Calculations on a surface Br atom (bonded to Si; level with the surface's top heavy atom; one of 8 alike) of Si(100)-(2×1), with one Br on each dimer atom with r²SCAN+rVV10 yield a bond length Br-Si of 2.22 Å.

Calculations on AlMe2Cl adsorbed on Ru(0001), with a quarter layer of O in hcp hollows (2×2) (coverage 0.99 per nm², intact) with r²SCAN+rVV10 yield a deformation energy of the surface of 0.18 eV, a deformation energy of the adsorbate of 0.70 eV, an interaction energy of the deformed adsorbate and surface of -3.20 eV and a nonlocal dispersion term of the adsorption energy of -0.50 eV.

Calculations on the reaction Na-O + H2O → Na-OH + H-O of one molecule with one Na-O bond in Na2Si2O5 glass (at one 2.48 Å bond picked for a low transition state, with the attacked Na bonded to 4 O, and the leaving O to 1 Si and 3 Na at angles of 96°, 120° and 121° to the bond) with rev-vdW-DF2 on r²SCAN+rVV10 geometries (remark: the same calculation in r2SCAN+rVV10 missed its lab check on reaction energies; a learned potential made the glass; other bonds change too; the search is unsure in glasses with a metal; includes a lasting rearrangement of the glass) yield a reaction energy (from the free gas and the empty glass, negative if favourable) of -0.58 eV.

Calculations on BC adsorbed on Si-terminated PtSi(011) (axes b < a < c) with rev-vdW-DF2 (remark: the surface itself rearranges) yield a shortest bond from adsorbate B to surface Pt of 1.99 Å, a shortest bond from adsorbate C to surface Si of 1.87 Å, a shortest bond from adsorbate C to surface Pt of 2.35 Å and a B-C bond length within the adsorbate of 1.46 Å.

With rev-vdW-DF2//r²SCAN+rVV10, we obtain for an inhibitor layer of 1,2-ethanedithiol (bound by ethanedithiol → C2H5S2* + ½ H2) on bare TiN(100) surface (1.78 nm² cell) (remark: r2SCAN+rVV10 missed its lab check on layers' densities and losses; its electronic state is in doubt) a reaction energy per added molecule (from 3.4 to 3.9 per nm²) of -0.68 eV.

With rev-vdW-DF2//r²SCAN+rVV10, we obtain for the reaction HBr(g) → HBr(surface, split or whole) on initially bare amorphous HfO2, after adsorbing 10.0 HBr per nm² (1.20 nm² cell) (remark: not checked against measurements; a rebuilt layer, which a real surface needn't reach; one patch of a glass that a learned potential made) a mean reaction energy (from zero up to this coverage) of -1.00 eV and a mean reaction energy (from 7.5 per nm² up to this coverage) of -0.48 eV.

With RPBE-D3//r²SCAN+rVV10, we obtain for SiH2I2 adsorbed at the bare (110) facet of InP (coverage 0.68 per nm², reacted: split into SiH2I (on In and P) and I (on In), 1 I-Si bond opened) (remark: the same calculation in r2SCAN+rVV10 missed its lab check; other products may be lower) a reactive adsorption energy from the gas (negative if exothermic) of -1.82 eV.

With ωB97M-V//ωB97X-D3(BJ), we obtain for gaseous WCl5(NHMe) (name: pentachloro(methylamido)tungsten) a change in the anion's energy on relaxing from the neutral's geometry of -0.27 eV.

With PBEsol ΔSCF on r²SCAN+rVV10 geometries, we obtain for an N atom (bonded to 2 N, and to Ni of the surface) of intact adsorbed benzotriazole on bare NiAl(110) (coverage 1.08 per nm²) (remark: not checked against measurements) a core-level N 1s binding-energy shift (relative to N bonded to 2 N in gaseous benzotriazole, after adding the adsorbate-free surface's work function) of -1.00 eV.

Calculations on the reaction O(surface) + F2(g) → 2 F(surface) + 1/2 O2(g) on initially clean anatase TiO2(101) after substitution of 5.2 O atoms per nm², each by 2 F (1.16 nm² cell) with rev-vdW-DF2//r²SCAN+rVV10 (remark: not checked against measurements) yield a mean reaction energy (from zero up to this coverage) of -4.30 eV.

With TASK, we obtain for an N(Si)2(Al) dangling-bond defect near the interfaces of Si3N4 with the polar faces of Al0.25Ga0.75N (1.1 Å into the amorphous Si3N4 from interface 1, the metal face, (0001), of Al0.25Ga0.75N against Si3N4) (remark: one site in one model; the glass itself may hold the carrier; the carrier is trapped on other atoms nearby; the same calculation in HSE06 missed its lab check) a transition level above valence band of Al0.25Ga0.75N (0/-1) of 0.82 eV.

Calculations on the 180° domain wall on (11-20) in wurtzite InN (the armchair inversion boundary, at +4% biaxial strain across the polar axis) with HSE06 on r²SCAN+rVV10 geometries (remark: not checked against measurements) yield a wall energy of 181.6 mJ/m² and a barrier for the whole wall to move one step of 131.7 mJ/m².